Calculated properties

When TaRu3Al2 (space group P4/mmm) is calculated with r²SCAN, the mean Bader charge (Ta) is 1.40 e, the mean Bader charge (Ru) is -1.77 e and the mean Bader charge (Al) is 1.95 e.